TASK run on Hf1 O8 Si1 Zr2 (P-4m2, no. 115) finished: calculated minimum direct band gap = 3.369 eV
HSE06@PBE run on Ge1 Si1 (P3m1, no. 156), uniaxial [1-100] strain of -0.5% finished: calculated energy gap = 0.82 eV [experiment: Si0.5Ge0.5 (alloy, amorphous): optical gap = 1.43 eV (film, hydrogenated a-Si,Ge:H, about 50 at.% Ge, magnetron sputtered, Tauc plot)]
PET-OMAD-S (machine-learned potential) run on B1 In1 Sb2 (R3m, no. 160) finished: elastic stiffness c44 = 25.35 GPa, Poisson's ratio (Hill) = 0.322, H_V (empirical estimate) = 3.413 GPa, isotropic aggregate V_P = 3.756 km/s, transverse elastic wave velocity in the polycrystal = 1.926 km/s, Debye temperature Θ_D from the average sound velocity = 219.2 K
PBEsol run on Cu2PN2Br (P-6m2) finished: mean density of states in a window of roughly ±0.2 eV centred on E_F = 0.261 states/eV per atom
PBEsol run on O6 Pb2 Sc1 Ta1 (Pmm2, no. 25), (001)-plane biaxial strain: -1% finished: softest optical mode frequency at q = 0 (negative if unstable) = -58.74 cm⁻¹, mean clamped-ion dielectric constant = 6.376, n_avg (long-wavelength limit, mean over directions) = 2.525 [experiment: unstrained O6 Pb2 Sc1 Ta1 (perovskite): refractive index = 2.471 (single crystal, at 633 nm, prism critical angle)]
RPBE run on S2 Zr1 (Pca2_1, no. 29) finished: calculated minimum direct band gap = 1.212 eV
PBE+D3(BJ) run on Ag4FCl3 (P4/mmm), +1% biaxial strain in the (110) plane, other dimensions held finished: conduction-band effective mass = 0.29 m_0
Tersoff (force field) run on Ge3 Si1 (P3m1, no. 156) (remark: without LO-TO splitting) finished: ω_max(Γ) = 427 cm⁻¹
r2SCAN+rVV10 run on Ag1 K2 S4 Ta1 (Fddd, no. 70) finished: hole effective mass m_h* harmonically averaged over directions = 1.382 m_0
PBE run on Ge2 Si3 (R3m, no. 160), (0001)-plane biaxial strain: +1.2% finished: unit-cell edge length a = 3.989 angstrom, c lattice constant = 48.06 angstrom, ρ = 3.453 g/cm^3, nearest-neighbor distance averaged over all atoms = 2.406 angstrom, shortest Ge–neighbor distance in the first coordination shell = 2.419 angstrom, longest Ge bond length in the first coordination shell = 2.487 angstrom
SevenNet-0 (machine-learned potential) run on Ge2HfZrO6 (R3m) (remark: without LO-TO splitting) finished: ω_max(Γ) = 739 cm⁻¹
PBE run on IrCoSi2 (P21) finished: heat of formation = -0.57 eV atom⁻¹